{"compound": "Ru(acac)3* → Ru(acac)2* + acac* step on ruthenium (0001) bearing 5.7 adsorbed NH per nm²", "system": "1.59 nm² cell, acac: acetylacetonate", "method": "harmonic transition-state theory on optB88-vdW//rev-vdW-DF2", "remark": "the same calculation in rev-vdW-DF2 missed its lab check on clean surfaces' barriers; the barrier may be far too high, as the path may not begin at the reactant's lowest pose; any barrier to entering the layer is left out; DFT didn't follow the whole path; may be too fast, as any rise to the separated fragments isn't counted", "log10 of the reactive sticking coefficient at 300 °C, neglecting site blocking by the layer": 0.0}
{"compound": "SiH2Cl2* dissociation to SiHCl2* and H* on CH3-precovered (10.3 nm⁻²), Si-terminated C54-TiSi2(111)", "system": "1.36 nm² cell", "method": "harmonic transition-state theory on r²SCAN+rVV10//rev-vdW-DF2", "remark": "the same calculation in rev-vdW-DF2 missed its lab check on clean surfaces' barriers; the layer has a lower arrangement that the search missed; the surface itself rearranges; counts from the reactant's rearranged layer; may include a further rebuilding of the surface; the barrier may be too low, as DFT didn't follow the whole path", "log10 of the reactive sticking coefficient at 300 °C, neglecting site blocking by the layer": -17.7}
{"compound": "CH3OH* dissociation to CH3O* + H* on N(CH3)2/Mo(110) with 4.5 N(CH3)2 species/nm²", "system": "1.12 nm² cell", "method": "harmonic transition-state theory on r²SCAN+rVV10//rev-vdW-DF2", "remark": "the same calculation in rev-vdW-DF2 missed its lab check on clean surfaces' barriers; the layer rearranges into a higher form than its reference, and a lower one may exist; any barrier to entering the layer is left out", "log10 of the reactive sticking coefficient at 300 °C, neglecting site blocking by the layer": -1.5}
{"compound": "chd* → cyclo[CH2CHCHCHCHCH]* + H* on Rh(111) at a PF3 precoverage of 3.0 nm⁻²", "system": "1.01 nm² cell, chd: 1,3-cyclohexadiene", "method": "harmonic transition-state theory on optB88-vdW//rev-vdW-DF2", "remark": "the same calculation in rev-vdW-DF2 missed its lab check on clean surfaces' barriers; any barrier to entering the layer is left out; the saddle is mainly another motion than the bond's breaking; may be too fast, as any rise to the separated fragments isn't counted", "log10 of the reactive sticking coefficient at 300 °C, neglecting site blocking by the layer": 0.0}
{"compound": "reaction SiH3Cl* → SiH3* + Cl* on Si-terminated tetragonal MoSi2(112) precovered with 4.0 N(CH3)2 per nm²", "system": "1.24 nm² cell", "method": "harmonic transition-state theory on RPBE//rev-vdW-DF2", "remark": "the barrier may be too low, as DFT didn't follow the whole path", "log10 of the reactive sticking coefficient at 300 °C, neglecting site blocking by the layer": -22.2}
{"compound": "reaction Si2H6* → SiH3SiH2* + H* on Si-terminated tetragonal WSi2(112) precovered with 9.6 CO per nm²", "system": "1.24 nm² cell", "method": "harmonic transition-state theory on optB88-vdW//rev-vdW-DF2", "remark": "the same calculation in rev-vdW-DF2 missed its lab check on clean surfaces' barriers; the layer has a lower arrangement that the search missed; the surface itself rearranges; counts from the reactant's rearranged layer; the search may have missed a lower arrangement of the layer; may include a further rebuilding of the surface; the layer is metastable", "log10 of the reactive sticking coefficient at 300 °C, neglecting site blocking by the layer": -15.9}
{"compound": "the reaction SiH3Cl* → SiH2Cl* + H* on Si-terminated NiSi2(111) precovered with 5.2 CH2CHCH2 per nm²", "system": "1.15 nm² cell", "method": "harmonic transition-state theory on optB88-vdW//rev-vdW-DF2", "remark": "the same calculation in rev-vdW-DF2 missed its lab check on clean surfaces' barriers; the layer has a lower arrangement that the search missed; the surface itself rearranges; the layer rearranges into a higher form than its reference, and a lower one may exist; the search may have missed a lower arrangement of the layer", "log10 of the reactive sticking coefficient at 300 °C, neglecting site blocking by the layer": -13.8}
{"compound": "reaction Cu(hfac)(cod)* → Cu(cyclo[CH2CH2CHCHCH2CHCHCH])(hfac)* + H* on Al-terminated θ-CuAl2(001) precovered with 3.8 CH3 per nm²", "system": "1.83 nm² cell, cod: 1,5-cyclooctadiene, hfac: hexafluoroacetylacetonate", "method": "harmonic transition-state theory on r²SCAN+rVV10//rev-vdW-DF2", "remark": "the same calculation in rev-vdW-DF2 missed its lab check on clean surfaces' barriers; the surface itself rearranges; the search may have missed a lower arrangement of the layer; may be too fast, as any rise to the separated fragments isn't counted", "log10 of the reactive sticking coefficient at 300 °C, neglecting site blocking by the layer": 0.0}
{"compound": "reaction Pt(CH3)3(Cp)* → Pt(CH2)(CH3)2(Cp)* + H* on Si-terminated PtSi(011) (axes b < a < c) precovered with 2.5 H per nm²", "system": "1.58 nm² cell", "method": "harmonic transition-state theory on RPBE//rev-vdW-DF2", "remark": "any barrier to entering the layer is left out; may be too fast, as any rise to the separated fragments isn't counted", "log10 of the reactive sticking coefficient at 300 °C, neglecting site blocking by the layer": -18.5}
{"compound": "the reaction Al(Me-amd)(CH3)2* → Al(CH3)2* + Me-amd* on Al/Sc-terminated Al3Sc(111)", "system": "Me-amd: N,N'-dimethylacetamidinate", "method": "harmonic transition-state theory on rev-vdW-DF2", "remark": "this method missed its lab check on barriers", "log10 γ at 300 °C, γ = reaction probability per gas-surface collision": -0.6}
{"compound": "the reaction N2H4* → 2 NH2* on Ir(211) precovered with 12.8 F per nm²", "system": "1.09 nm² cell", "method": "harmonic transition-state theory on rev-vdW-DF2", "remark": "this method missed its lab check on clean surfaces' barriers; the layer rearranges into a higher form than its reference, and a lower one may exist; any barrier to entering the layer is left out", "log10 of the reactive sticking coefficient at 300 °C, neglecting site blocking by the layer": 0.0}
{"compound": "reaction SiCl4* → SiCl3* + Cl* on Si-terminated CoSi2(111) precovered with 3.4 acac per nm²", "system": "1.49 nm² cell, acac: acetylacetonate", "method": "harmonic transition-state theory on RPBE//rev-vdW-DF2", "remark": "the layer has a lower arrangement that the search missed; the barrier may be too high, as the path starts above the reactants' lowest state; the surface itself rearranges; counts from the reactant's rearranged layer; the top may be too high, as its layer is in a higher form than the reactant's; the barrier may be too low, as DFT didn't follow the whole path; may be too fast, as any rise to the separated fragments isn't counted", "log10 of the reactive sticking coefficient at 300 °C, neglecting site blocking by the layer": -20.9}
{"compound": "the reaction Ta(CH3)3Cl2* → Ta(CH3)2Cl2* + CH3* on Al-terminated Al3Ta(110) precovered with 17.2 H per nm²", "system": "1.4 nm² cell", "method": "harmonic transition-state theory on optB88-vdW//rev-vdW-DF2", "remark": "the same calculation in rev-vdW-DF2 missed its lab check on clean surfaces' barriers; the surface itself rearranges; the layer rearranges into a higher form than its reference, and a lower one may exist; the search may have missed a lower arrangement of the layer; may include a further rebuilding of the surface; any barrier to entering the layer is left out; only an estimate, as no saddle converged; may be too fast, as any rise to the separated fragments isn't counted; DFT didn't follow the whole path", "log10 of the reactive sticking coefficient at 300 °C, neglecting site blocking by the layer": -8.6}
{"compound": "the reaction Ti(N(CH3)2)2Cl2* → Ti(CH3NCH2)(N(CH3)2)Cl2* + H* on Al-terminated γ-TiAl(110) precovered with 6.6 H per nm²", "system": "1.37 nm² cell", "method": "harmonic transition-state theory on RPBE//rev-vdW-DF2", "remark": "the layer has a lower arrangement that the search missed; counts from the reactant's rearranged layer; the top may be too high, as its layer is in a higher form than the reactant's; may be too fast, as any rise to the separated fragments isn't counted", "log10 of the reactive sticking coefficient at 300 °C, neglecting site blocking by the layer": -17.3}
{"compound": "bond cleavage in AlH(CH3)2* yielding Al(CH3)2* and H* on the Al/Rh-terminated (110) facet of RhAl decorated with Rh adatoms at 15.8 nm⁻²", "system": "1.01 nm² cell", "method": "harmonic transition-state theory on RPBE//rev-vdW-DF2", "log10 γ at 300 °C, γ = reaction probability per gas-surface collision": 0.0}
{"compound": "SiCl4* → SiCl3* + Cl* step on Si-terminated Mo3Si(110) at a CO precoverage of 3.0 nm⁻²", "system": "1.35 nm² cell", "method": "harmonic transition-state theory on r²SCAN+rVV10//rev-vdW-DF2", "remark": "the same calculation in rev-vdW-DF2 missed its lab check on clean surfaces' barriers; any barrier to entering the layer is left out; DFT didn't follow the whole path; may be too fast, as any rise to the separated fragments isn't counted", "log10 of the reactive sticking coefficient at 300 °C, neglecting site blocking by the layer": -3.4}
{"compound": "Ti(CH3)Cl3* dissociation to TiCl3* and CH3* on the Al-terminated Al3Ti(110) surface at a precoverage of 10.7 C nm⁻²", "system": "1.4 nm² cell", "method": "harmonic transition-state theory on optB88-vdW//rev-vdW-DF2", "remark": "the same calculation in rev-vdW-DF2 missed its lab check on clean surfaces' barriers; the layer has a lower arrangement that the search missed; the surface itself rearranges; counts from the reactant's rearranged layer; the top may be too high, as its layer is in a higher form than the reactant's; may include a further rebuilding of the surface; any barrier to entering the layer is left out", "log10 of the reactive sticking coefficient at 300 °C, neglecting site blocking by the layer": 0.0}
{"compound": "reaction Al(CH3CH(CH2)CH3)3* → Al(CH3CH(CH2)CH3)2* + CH3CH(CH2)CH3* on Al-terminated RuAl(100) precovered with 1.9 CH3CH(CH2)CH3 per nm²", "system": "1.61 nm² cell", "method": "harmonic transition-state theory on rev-vdW-DF2", "remark": "this method missed its lab check on clean surfaces' barriers; any barrier to entering the layer is left out; may be too fast, as any rise to the separated fragments isn't counted", "log10 of the reactive sticking coefficient at 300 °C, neglecting site blocking by the layer": -0.3}
{"compound": "surface step AlH(CH3)2(ads) → AlH(CH3)(ads) + CH3(ads) on Al/Ir-terminated IrAl(110) with a preadsorbed CH3 coverage of 7.8 nm⁻²", "system": "1.02 nm² cell", "method": "harmonic transition-state theory on optB88-vdW//rev-vdW-DF2", "remark": "the same calculation in rev-vdW-DF2 missed its lab check on clean surfaces' barriers; the saddle has no imaginary mode on a rigid slab; the surface itself rearranges; the layer rearranges into a higher form than its reference, and a lower one may exist; any barrier to entering the layer is left out", "log10 of the reactive sticking coefficient at 300 °C, neglecting site blocking by the layer": -16.5}
{"compound": "SiH3Cl* → SiH2Cl* + H* over Ni/Si-terminated NiSi(111) carrying 1.9 dmap/nm²", "system": "1.54 nm² cell, dmap: 1-dimethylamino-2-propoxide", "method": "harmonic transition-state theory on RPBE//rev-vdW-DF2", "remark": "the layer has a lower arrangement that the search missed", "log10 of the reactive sticking coefficient at 300 °C, neglecting site blocking by the layer": -8.8}
{"compound": "the reaction Ni(iPr-dad)2* → Ni(iPr-dad)* + iPr-dad* on Al/Ni-terminated NiAl(110) precovered with 1.8 CH3CH(CH2)CH3 per nm²", "system": "1.64 nm² cell, iPr-dad: 1,4-diisopropyl-1,4-diazabutadiene", "method": "harmonic transition-state theory on rev-vdW-DF2", "remark": "this method missed its lab check on clean surfaces' barriers; any barrier to entering the layer is left out; DFT didn't follow the whole path; may be too fast, as any rise to the separated fragments isn't counted", "log10 of the reactive sticking coefficient at 300 °C, neglecting site blocking by the layer": -6.7}
{"compound": "HCl(ad) → Cl(ad) + H(ad) on the Si-terminated NbSi2(10-12) slab pre-dosed with 13.7 O per nm²", "system": "1.53 nm² cell", "method": "harmonic transition-state theory on RPBE//rev-vdW-DF2", "remark": "the layer has a lower arrangement that the search missed; the surface itself rearranges; counts from the reactant's rearranged layer; the top may be too high, as its layer is in a higher form than the reactant's; may include a further rebuilding of the surface; a lower path, on which other bonds change too, may exist; any barrier to entering the layer is left out; no saddle, as the path falls straight to the products", "log10 of the reactive sticking coefficient at 300 °C, neglecting site blocking by the layer": -4.3}
{"compound": "SiH3Cl* → SiH3* + Cl* on Ru/Si-terminated CsCl-type RuSi(110) with 12.3 F/nm² preadsorbed", "system": "0.97 nm² cell", "method": "harmonic transition-state theory on optB88-vdW//rev-vdW-DF2", "remark": "the same calculation in rev-vdW-DF2 missed its lab check on clean surfaces' barriers; the layer has a lower arrangement that the search missed; the barrier may be far too high, as the path may not begin at the reactant's lowest pose; the surface itself rearranges; counts from the reactant's rearranged layer; the top may be too high, as its layer is in a higher form than the reactant's; may include a further rebuilding of the surface; only an estimate, as no saddle converged", "log10 of the reactive sticking coefficient at 300 °C, neglecting site blocking by the layer": -14.1}